Computed values

[r2SCAN meta-GGA] Cr1 Fe1 Nb2 (space group Fm-3m, no. 225): niobium 4d occupation number per atom = 4.3, DOS-weighted average of E − E_F over occupied Nb 4d states = -2.49 eV, chromium 3d occupation number per atom = 5.2, DOS-weighted average of E − E_F over occupied Cr 3d states = -1.54 eV, iron 3d occupation number per atom = 6.8, DOS-weighted average of E − E_F over occupied Fe 3d states = -2.07 eV
[r2SCAN meta-GGA] Ru1 Sc1 Y1 (space group P-62m, no. 189): yttrium 4d occupation number per atom = 2.0, DOS-weighted average of E − E_F over occupied Y 4d states = -2.03 eV, scandium 3d occupation number per atom = 1.7, DOS-weighted average of E − E_F over occupied Sc 3d states = -1.89 eV, ruthenium 4d occupation number per atom = 7.6, DOS-weighted average of E − E_F over occupied Ru 4d states = -1.97 eV
[r2SCAN meta-GGA] B2 Lu3 Ni7 (space group P63/mmc, no. 194): boron 2p occupation number per atom = 2.7, DOS-weighted average of E − E_F over occupied B 2p states = -4.56 eV
[r2SCAN meta-GGA] Pt5 Rh1 V2 (space group Pbam, no. 55): vanadium 3d occupation number per atom = 3.7, DOS-weighted average of E − E_F over occupied V 3d states = -2.23 eV, rhodium 4d occupation number per atom = 8.2, DOS-weighted average of E − E_F over occupied Rh 4d states = -3.06 eV, platinum 5d occupation number per atom = 8.9, DOS-weighted average of E − E_F over occupied Pt 5d states = -3.98 eV
[r²SCAN+rVV10] CsRb3K2Bi2 (space group P3m1): bismuth 6s occupation number per atom = 1.8, occupied Bi 6s band center relative to the valence band maximum = -8.91 eV, bismuth 6p occupation number per atom = 4.7, occupied Bi 6p band center relative to the valence band maximum = -0.36 eV
[r²SCAN+U] Cs1 O6 U2 (space group Imma, no. 74): cesium 5p occupation number per atom = 6.0, occupied Cs 5p band center relative to the valence band maximum = -7.79 eV, uranium 6d occupation number per atom = 1.6, occupied U 6d band center relative to the valence band maximum = -3.99 eV, uranium 5f occupation number per atom = 2.4, occupied U 5f band center relative to the valence band maximum = -2.22 eV
[r2SCAN meta-GGA] Ge6 Mn6 Sm1 (space group P6/mmm, no. 191): germanium 4p occupation number per atom = 2.9, DOS-weighted average of E − E_F over occupied Ge 4p states = -3.45 eV
[r2SCAN meta-GGA] Au1 Bi1 Cu4 (space group F-43m, no. 216): bismuth 6p occupation number per atom = 3.5, DOS-weighted average of E − E_F over occupied Bi 6p states = -4.22 eV
[r2SCAN meta-GGA] TaAl (space group Cmcm): tantalum 5d occupation number per atom = 4.1, DOS-weighted average of E − E_F over occupied Ta 5d states = -2.26 eV, aluminum 3p occupation number per atom = 2.3, DOS-weighted average of E − E_F over occupied Al 3p states = -3.74 eV
[r²SCAN+U] Br1 Ca1 O2 Pu1 (space group P21/m, no. 11): bromine 4p occupation number per atom = 5.5, occupied Br 4p band center relative to the valence band maximum = -4.35 eV
[r²SCAN+rVV10] C16H23N3O5 (space group P1, no. 1): nitrogen 2p occupation number per atom = 3.6, occupied N 2p band center relative to the valence band maximum = -5.41 eV
[r2SCAN meta-GGA] Ni2 Sb1 Y2 (space group P4/mbm, no. 127): yttrium 4d occupation number per atom = 2.2, DOS-weighted average of E − E_F over occupied Y 4d states = -2.45 eV, nickel 3d occupation number per atom = 8.9, DOS-weighted average of E − E_F over occupied Ni 3d states = -1.75 eV, antimony 5s occupation number per atom = 1.5, DOS-weighted average of E − E_F over occupied Sb 5s states = -10.07 eV